DFT results

Crystal  Case  Method  Remark  Result
unsupported 6-cation-layer (001) slab cleaved from ferroelectric o-ZrO2 (Pca21)  polar axis [001], adsorbed species: NH2⁻ (positive face) and H⁺ (negative face), 1 each per 27 Å²  PBEsol on r2SCAN+rVV10 geometries  not checked against measurements  E_surf (mean of both faces, relative to the crystal and free NH3 at 0 K) 1.32 J m⁻²; energy with respect to the bulk monoclinic (P21/c) phase and isolated NH3 at 0 K 417.6 meV per cation; E_rel of the parent crystal (reference: bulk monoclinic P21/c) 52.3 meV per cation
a free-standing (100) film of 6 cation layers cut from antipolar orthorhombic (Pbca) HfO2  indexed on a 10.0 × 5.2 × 5.0 Å cell, at -1.5% biaxial strain, bare  LDA on r2SCAN+rVV10 geometries  not checked against measurements  E_surf (mean of both faces, relative to the equally strained crystal) 2.35 J m⁻²; energy with respect to strain-free monoclinic bulk (P21/c) 653.9 meV per cation; parent-crystal energy at the film's strain, referenced to the bulk monoclinic P21/c phase at zero strain 29.8 meV per cation; magnitude of the vacuum potential step across the slab 0.35 eV
a free-standing (001) film of 12 cation layers cut from tetragonal (P42/nmc) Hf0.5Zr0.5O2  indexed on a 3.6 × 3.6 × 5.2 Å cell, Hf and Zr in alternate planes, bare  LDA on r2SCAN+rVV10 geometries  not checked against measurements  E_surf (mean of both faces) 1.70 J m⁻²; excess energy over the monoclinic bulk crystal (space group P21/c) 310.9 meV per cation; E_rel of the parent crystal (reference: bulk monoclinic P21/c) 84.5 meV per cation; magnitude of the vacuum potential step across the slab 0.00 eV